With HSE06 + one-dimensional multiphonon theory, we obtain for O-site C neighboring the H interstitial (C<sub>O</sub>–H<sub>i</sub>) in α-Al<sub>2</sub>O<sub>3</sub> (space group No. 167) (net spin 0 μB at charge +3 and 1 μB at charge +2, in a metastable form at charge +2) (remark: it has rearranged away from the named sites; one charge is never the lowest (negative U); the carrier changes its orbital on the way; one vibration describes it poorly; other routes probably dominate; the repulsion is overstated; such values missed their lab check badly, and real capture can be far faster) a direct MPE hole capture cross section at 300 K (initial charge +2) of 6.3e-23 cm², a direct MPE hole capture cross section at 150 K (initial charge +2) of 1.7e-24 cm², a direct MPE hole capture cross section at 450 K (initial charge +2) of 3.2e-22 cm², a C<sub>p</sub> (300 K, direct multiphonon capture, defect charge q = +2 before capture) of 5e-16 cm³/s and an activation energy of the hole capture cross section near 300 K for charge state +2 of 0.11 eV.

Calculations on W interstitial in a-Zr<sub>2</sub>Al<sub>2</sub>O<sub>7</sub> (charge +5, Fermi level at mid-gap, mean over cells' lowest sites) with DD-PBE0 on r2SCAN geometries (remark: not checked against measurements; a learned potential made the glass) yield a solution energy relative to a free tungsten atom of -7.11 eV.

Calculations on Ru_Ni substitutional defect at the coincidence-site interface of NiAl(110) and Ta-terminated WC-structured TaN(0001) (one solute atom per 1.51 nm², matched at 13:20 surface cells, rotated by 16.1°, TaN strained by 1.5% and -0.6%) with RPBE (remark: the same calculation in r2SCAN missed its lab check; an idealized interface, with no sites tried inside the TaN; the conductor would break within itself first) yield a solute-induced change in the work of separation per solute atom in the Rice-Wang model, solute on the TaN side after fracture (negative = embrittling) of 0.77 eV.

Calculations on the bond-breaking step that turns adsorbed CH<sub>3</sub>CH<sub>2</sub>CH<sub>2</sub> into adsorbed CH<sub>3</sub>CHCH<sub>2</sub> plus hydrogen adatom on Al/Ru-terminated RuAl(110) with optB88-vdW//rev-vdW-DF2 (remark: not checked against measurements) yield a ΔE<sub>rxn</sub> (species adsorbed separately) of -0.47 eV.

With r2SCAN on HSE06 geometries, we obtain for a Si antisite on the C site neighboring the O interstitial (Si<sub>C</sub>–O<sub>i</sub>) in 4H-CSi (4H polytype, charge -1, spin 1/2, on the hexagonal site of C, about Cs symmetry, nucleus: Si with 3 C at 1.86 to 1.89 Å and 1 Si at 2.22 Å, 2.22 Å from the atom with the most spin) (remark: this charge is never the stable one; the isotropic part lacks core polarization) an isotropic HFCC of ²⁹Si of -187 MHz and an anisotropic HF interaction constant b for ²⁹Si (defined by A∥ = a + 2b) of -28.2 MHz.

Calculations on a bilayer of GaSe-type In2SeTe (Se-In-In-Te from the bottom) sliding from AbbA BccB to AbbA CaaC stacking (sites lettered from the bottom, anions in capitals) with LDA (remark: not checked against measurements) yield a peak interlayer shear stress (out of AbbA BccB stacking) of 412 MPa.

Calculations on an O atom (bonded to 2 In, 1 Ga and 1 Zn; 3.63 Å from the defect) at interstitial H (charge -1; as a hydroxyl; nearest metals Zn at 2.4 Å, In at 2.5 Å, Zn at 2.6 Å, Zn at 3.0 Å and In at 3.0 Å) in amorphous mixed oxide of indium, gallium and zinc in the atomic proportions 2:1:2 with LAK on r2SCAN geometries (remark: such values missed their lab check; a learned potential made the glass; it may ionize in a larger cell; metals trap two of the electrons, and in HSE06 such forms are almost never as stable as charge +1; includes a lasting rearrangement of the glass) yield a ¹⁷O quadrupole coupling C_Q (eQV_zz/h) of 2.39 MHz.

With rev-vdW-DF2, we obtain for a 3-atom Co cluster on Ge(100)-(2×1):H with one H on each dimer atom (lowest form found, including any reaction with the surface) (remark: the same calculation in r2SCAN+rVV10 missed its lab check; an atom lies within the surface; includes the cost of raising sunken adatoms to the surface; it reacts with the surface, and a lower structure may well be missing) a per-atom dissociation energy of the supported cluster into isolated adatoms of 0.76 eV.

With r²SCAN, we obtain for the 10 O atoms (those within 4 Å of the defect) at interstitial H (charge -1; as H on metal; nearest metals In at 1.7 Å, In at 2.7 Å, In at 2.9 Å, In at 3.3 Å and In at 3.4 Å) in amorphous InGaO_x (In/Ga = 2/1) (remark: not checked against measurements; a learned potential made the glass; usually not the lowest form at this charge; includes a lasting rearrangement of the glass; without the cell's charged background, about 0.2 eV higher per unit of positive charge) an average defect-induced change in the initial-state O 1s binding energy of the same atoms of -0.16 eV.

With r2SCAN+rVV10, we obtain for HfO<sub>2</sub> (polar orthorhombic, No. 29) doped with Mg and Mo on 3.12% and 3.12% of the cation sites respectively (stress-free, one quasi-random Hf30MgMoO64 cell, single domain, axis 1 the long one and 3 along the polarization as counted from fluorite) (remark: not checked against measurements) a piezo coefficient d33 of -2.0 pm/V, a piezo coefficient d31 of -4.3 pm/V, a piezo coefficient d32 of -1.8 pm/V, a piezo coefficient d15 of -3.3 pm/V, a piezo coefficient d24 of 7.1 pm/V and a piezoelectric strain coefficient d33,f of a laterally clamped film, along c of -3.75 pm/V.

With r2SCAN molecular dynamics, we obtain for the recoil ejection of TiF from the surface of fluorinated anatase TiO2(001), with 4.7 terminal F per nm² (kick along the outward normal to the group TiF as a whole, which has 4 Ti-O bonds to the surface and whose Ti lies 1.45 Å below the highest atom, 1.28 nm² cell at 0 K, one trajectory after a recoil of 15.42 eV, the departing fragment being the kicked atoms with any ligands that hung on them, less any that have broken away) an out-of-plane kinetic energy of the departing fragment at 94.18 fs of 2.65 eV, an out-of-plane kinetic energy of the departing fragment at 111.55 fs of 2.82 eV and an out-of-plane kinetic energy of the departing fragment at 131.7 fs of 1.71 eV.

Calculations on Zn-site Ag neighboring Zn-site Ga (AgZn–GaZn) in wurtzite OZn (space group No. 186) (charge +1, spin 1/2, about C1 symmetry, nucleus: Ag with 4 O at 2.08 to 2.43 Å, part of the defect and with the most spin) with r2SCAN on HSE06 geometries yield a spin density integrated over the atom's Voronoi cell of 0.374 electrons.

With PBEsol, we obtain for Ca-doped rock-salt BaO (2 Ca replacing Ba in 16 formula units) (one quasi-random cell, stress-free, space group Fmm2, pseudocubic axes a ≤ b ≤ c, single domain at 0 K and fixed strain) (remark: the same calculation in r2SCAN+rVV10 missed its lab check; a very soft mode makes the permittivity uncertain along one axis; functionals disagree on whether it's polar; the cell is polar, so this may be a frozen ferroelectric's response) a smallest eigenvalue of the static dielectric tensor of 39.6, an intermediate principal static dielectric constant of 313 and a static dielectric constant ε<sub>s</sub> (largest principal component) of 343.

With RPBE//rev-vdW-DF2, we obtain for HCN adsorbed on N-precovered (2.0 nm⁻²) Si-terminated NbSi<sub>2</sub>(10-12) (1.53 nm² cell) (remark: the same calculation in rev-vdW-DF2 missed its lab check on clean surfaces; the surface itself rearranges; the search may have missed a lower arrangement of the layer) an E<sub>ad</sub> (negative = bound) of -1.20 eV and a change in adsorption energy relative to the clean surface (positive = weaker binding) of 0.16 eV.

With rev-vdW-DF2, we obtain for an ordered monolayer of the amine C6H7N (R-NH2 → RNH2*, R = phenyl) on pristine (-111) facet of monoclinic-phase ZrO<sub>2</sub> (4.51 molecules per nm², 2 per cell) (remark: this kind of calculation missed its lab check; such changes were mostly too negative) a ΔΦ (vacuum level shift, no band bending) of -1.62 eV.

Calculations on Si-site Na (NaSi) in zinc-blende GeSi (ordered model, neutral, 1 unpaired electron, 1e20 defects/cm³) with HSE06 (partly with r2SCAN force constants) + T-matrix and Boltzmann transport (remark: the same calculation in r2SCAN missed its lab check; leaves out scattering by the defect's spin or reorientation; may not be converged in the phonon mesh; the change in the bonds probably reaches beyond the atoms calculated; rough, as its spin state depends on the k-points; the real, disordered material conducts heat much less well; rough, as an atom is too loosely held to be harmonic) yield a κ<sub>L</sub> (300 K, defect mass perturbation only) of 132 W m⁻¹ K⁻¹ and a κ<sub>lat</sub> at 300 K with the defect modeled as a pure force-constant perturbation of 30.0 W m⁻¹ K⁻¹.

Calculations on an O atom (bonded to 2 In and 1 Ga; 2.80 Å from the defect) at an O vacancy (charge +2; the missing O was bonded to 3 In; nearest metals In at 2.7 Å, In at 2.7 Å, Ga at 2.8 Å, In at 2.9 Å and In at 3.2 Å) in amorphous InGaO_x (In/Ga = 1/1) with LAK on r2SCAN geometries (remark: such values missed their lab check; a learned potential made the glass) yield a ¹⁷O quadrupole coupling C_Q (eQV_zz/h) of 4.35 MHz.

Calculations on the F interstitial (F<sub>i</sub>) in Al<sub>3</sub>Ni<sub>2</sub> (space group No. 164) (having pushed one Ni off its site) with r2SCAN + defect scattering theory (remark: not checked against measurements; less reliable, as a host atom has left its site) yield an isotropic average of the dilute-limit defect resistivity per at.% of 29.2 μΩ cm per at.%, a specific residual resistivity along the a axis (dilute limit) of 25.4 μΩ cm per at.% and a dilute-limit defect resistivity per at.% for current along c of 36.7 μΩ cm per at.%.

With r2SCAN on HSE06 geometries, we obtain for O-site N neighboring Hf-site Nb (NO–NbHf) in monoclinic HfO<sub>2</sub> (space group No. 14) (charge -1, spin 1/2, on the O site with 4 Hf at a mean 2.20 Å, about C1 symmetry, nucleus: O with 3 Hf at 2.13 to 2.25 Å and 1 Nb at 2.17 Å, 2.17 Å from the atom with the most spin) (remark: in a test radical the isotropic part was over 25% off the all-electron value) an isotropic hyperfine parameter a for ¹⁷O of -2.08 MHz and an anisotropic ¹⁷O hyperfine coupling constant b (A∥ = a + 2b) of -2.56 MHz.

With r²SCAN, we obtain for a Ga atom (bonded to 4 O; 3.92 Å from the defect) at an O vacancy (charge 0; the missing O was bonded to 2 Ga and 2 Zn; nearest metals Ga at 1.5 Å, Zn at 1.6 Å, Zn at 2.3 Å, Ga at 2.7 Å and Ga at 3.5 Å) in amorphous mixed oxide of indium, gallium and zinc in the atomic proportions 1:3:6 (remark: not checked against measurements; a learned potential made the glass; with the core hole its sign may differ) an initial-state Ga 1s binding energy relative to the average for gallium in the defect-free film of -0.40 eV and an initial-state Ga 1s core-level binding energy shift relative to the same atom in the defect-free structure of -0.01 eV.

Calculations on the gas-phase ligand-exchange reaction Sn(CH<sub>3</sub>)Cl<sub>3</sub> + Al(CH<sub>3</sub>)<sub>3</sub> → Sn(CH<sub>3</sub>)<sub>2</sub>Cl<sub>2</sub> + Al(CH<sub>3</sub>)<sub>2</sub>Cl with r2SCAN-D4//ωB97X-D3(BJ) (remark: not checked against measurements) yield a heat of reaction ΔH at 298 K of -82.5 kJ/mol.

With PBEsol (partly with r2SCAN force constants) + T-matrix and Boltzmann transport, we obtain for Si-site Hf (HfSi) in beta-N<sub>4</sub>Si<sub>3</sub> (charge -2, no free-carrier scattering, 1e20 defects/cm³) (remark: the same calculation in r2SCAN missed its lab check on dopants that give free carriers; the defect's scattering is probably a little low; this method makes the pure crystal's conductivity far too high) a lattice thermal conductivity perpendicular to the c axis at 300 K of 33.2 W m⁻¹ K⁻¹ and a κ<sub>L</sub> ∥ c at 300 K of 56.1 W m⁻¹ K⁻¹.

With r2SCAN+rVV10//rev-vdW-DF2, we obtain for Ta(CH<sub>3</sub>)<sub>3</sub>Cl<sub>2</sub>* → Ta(CH<sub>3</sub>)<sub>2</sub>Cl<sub>2</sub>* + CH<sub>3</sub>* on Al-terminated Al<sub>3</sub>Ta(110) with 5.0 C<sub>2</sub>H<sub>5</sub> nm⁻² preadsorbed (1.4 nm² cell) (remark: the same calculation in rev-vdW-DF2 missed its lab check on clean surfaces' barriers; the barrier may be too high, as the path starts above the reactants' lowest state; a lower path may have been missed; DFT didn't follow the whole path) an activation energy from the adsorbed reactant of 1.51 eV and a transition-state energy referenced to the vapour-phase reactant of 1.04 eV.

With r²SCAN, we obtain for Ga-site B neighboring the N self-interstitial (B<sub>Ga</sub>–N<sub>i</sub>) in wurtzite GaN (charge +1, Cs symmetry, local vibrational mode: the 5th highest of 8, in a phonon gap) (remark: its lab check passed, but had no case like this) a harmonic frequency of 478 cm⁻¹, a harmonic frequency ω with nitrogen-15 substituted for the defect's nitrogen-14 atom of 475 cm⁻¹ and a harmonic vibrational frequency with the defect's ¹¹B replaced by ¹⁰B of 480 cm⁻¹.